formula & space group & system & functional & remark & result \\
\hline
orthorhombic Y$_{2}$RhSbO$_{7}$ & Imma & - & HSE06 & - & electronic permittivity 4.53; refractive index 2.13; birefringence 0.061; reflectance below the gap 0.130; electronic polarisability 17.3 Å³ per formula unit \\
monoclinic Ti$_{2}$WO$_{6}$ & C2/m & - & r²SCAN+U & - & highest phonon frequency 735 cm-1; highest longitudinal phonon frequency at gamma 735 cm-1; mean phonon frequency 377 cm-1; Debye temperature of the mean phonon frequency 724 K; widest phonon gap 0 cm-1; zero point energy 70.2 meV/atom \\
orthorhombic YMgGaS$_{4}$ & Imma & - & r2SCAN & - & electron Frohlich coupling 0.798; electron polaron binding 35 meV; electron polaron mass 0.26 m_e; hole Frohlich coupling 1.74; hole polaron binding 78 meV; mean longitudinal polar phonon 44 meV \\
tetragonal barium manganese arsenide (BaMn$_{2}$As$_{2}$) & I4/mmm & - & r2SCAN & - & rms displacement along one axis at 0 K (Ba) 0.043 Å; rms displacement along one axis at 0 K (Mn) 0.046 Å; rms displacement along one axis at 0 K (As) 0.043 Å \\
trigonal thulium trihydride (TmH$_{3}$) & P$\bar{3}$c1 & mobile electrons & HSE06 & - & Seebeck coefficient at 900 K (doping 1e+18 per cm³) 9 μV/K; Seebeck coefficient at 900 K (doping 1e+19 per cm³) -65 μV/K; Seebeck coefficient at 900 K (doping 1e+20 per cm³) -136 μV/K \\
hexagonal ditungsten nitride (W$_{2}$N) & P6$_{3}$/mmc & at 600 K & r2SCAN & - & frequency below which heat is carried (50%) 135 cm-1; frequency below which heat is carried (90%) 187 cm-1 \\
copper(I) chloride-IV & - & hole carriers & HSE06 with spin–orbit coupling & - & Seebeck coefficient at 600 K (doping 1e+18 per cm³) 776 μV/K; Seebeck coefficient at 600 K (doping 1e+19 per cm³) 578 μV/K; Seebeck coefficient at 600 K (doping 1e+20 per cm³) 382 μV/K; Seebeck coefficient at 600 K (doping 1e+21 per cm³) 196 μV/K \\
Sr3Lu4O9 & R3 & - & HSE06 & - & electronic permittivity 3.50; refractive index 1.87; birefringence 0.024; reflectance below the gap 0.092; electronic polarisability 26.6 Å³ per formula unit \\
Ag2PO3F & C2/c & holes & r²SCAN with spin–orbit coupling & The undoped crystal's own electrons and holes change the coefficient by 10 μV/K or more up to 10¹⁸ per cm³ at 900 K, and the second set's often at heavier doping and lower temperature too. Those values hang on the gap, and on giving electrons and holes the same relaxation time. r2SCAN usually makes a gap too narrow. HSE06 gives these bands a gap of 2.65 eV; The holes are so heavy that they may hop rather than move in bands, which the calculation assumes & highest power factor over relaxation time (300 K) 8.5 ×10¹⁰ W/(m K² s); highest power factor over relaxation time (600 K) 6.8 ×10¹⁰ W/(m K² s); highest power factor over relaxation time (900 K) 5.6 ×10¹⁰ W/(m K² s) \\
orthorhombic calcium azide (Ca(N$_{3}$)$_{2}$) & Fddd & hole carriers & r²SCAN with spin–orbit coupling & - & Seebeck coefficient at 600 K (doping 1e+18 per cm³) 856 μV/K; Seebeck coefficient at 600 K (doping 1e+19 per cm³) 657 μV/K; Seebeck coefficient at 600 K (doping 1e+20 per cm³) 459 μV/K; Seebeck coefficient at 600 K (doping 1e+21 per cm³) 258 μV/K \\
LN-type zinc metatitanate & - & hole carriers & HSE06 with spin–orbit coupling & - & Seebeck coefficient at 600 K (doping 1e+18 per cm³) 777 μV/K; Seebeck coefficient at 600 K (doping 1e+19 per cm³) 579 μV/K; Seebeck coefficient at 600 K (doping 1e+21 per cm³) 202 μV/K \\
monoclinic niobium(III) oxide (Nb$_{2}$O$_{3}$) & C2/c & at 300 K & r2SCAN & metallic, and in good metals electrons carry most of the heat; the lattice part leaves out scattering by electrons, so may be too high & electronic thermal conductivity by Wiedemann Franz at 300 K 11 W/(m K); lattice thermal conductivity within one 100 nm grain (a) 12 W/(m K); lattice thermal conductivity within one 100 nm grain (b) 14 W/(m K); lattice thermal conductivity within one 100 nm grain (c) 12 W/(m K) \\
Cd2P3Cl & C2/c & - & r2SCAN & - & highest polar longitudinal frequency 449 cm-1 \\
monoclinic Cu$_{2}$In$_{2}$SeS$_{3}$ & C2 & - & HSE06 with spin–orbit coupling & - & undoped carriers of each sign (600 K) 6.6e+14 per cm³; undoped carriers of each sign (900 K) 4.7e+16 per cm³ \\
tetragonal CuInSiTe$_{4}$ & I$\bar{4}$ & - & r²SCAN and r²SCAN+rVV10 & - & static dielectric constant 11.8 \\
tetragonal ThSiSe & I4/mmm & - & r²SCAN with spin–orbit coupling & The undoped crystal's own electrons and holes change the coefficient by 10 μV/K or more up to 10²⁰ per cm³ at 300 K, up to 10²¹ at 600 K and up to 10²¹ at 900 K, and the second set's often at heavier doping and lower temperature too. Those values hang on the overlap, and on giving electrons and holes the same relaxation time. r2SCAN can close a real gap. HSE06 gives these bands no gap & undoped carriers of each sign (300 K) 2.2e+20 per cm³; undoped carriers of each sign (600 K) 3e+20 per cm³; undoped carriers of each sign (900 K) 4.2e+20 per cm³ \\